Simulation summary

Calculations on the reaction O-Hf(MeCp)2(OMe)* + H2O → O-Hf(MeCp)2(OH)* + MeOH (co-reactant's ligand exchange; following O-H* + Hf(MeCp)2Me(OMe) → O-Hf(MeCp)2(OMe)* + CH4; the grafted Hf is bonded to one O of the surface) on hydroxylated α-cristobalite SiO2(101) with 4.9 single silanols per nm² (1.63 nm² simulation cell) with RPBE//r²SCAN+rVV10 (remark: r2SCAN+rVV10 missed its lab check on barriers; a higher saddle may lie on the way) yield a transition-state energy relative to the adsorbed state of 1.65 eV, an energy of the transition state above the separated reactants of 1.28 eV and a reverse barrier from the adsorbed products of 0.94 eV.

With HSE06-D3(BJ)//r²SCAN+rVV10, we obtain for the reaction O-H* + BCl3 → O-BCl2* + HCl (first ligand exchange) on Si(100)-(2×1), with one OH and one H on each dimer, and every OH on the same side of the row (1.18 nm² cell) (remark: r2SCAN+rVV10 missed its lab check on barriers) a transition-state energy above the adsorbed reactants of 1.04 eV, a ΔETS (vs. separated reactants) of -0.08 eV, a reverse barrier from the adsorbed products of 0.88 eV and an overall energy barrier including desorption (largest rise from any state to a subsequent one) of 1.04 eV.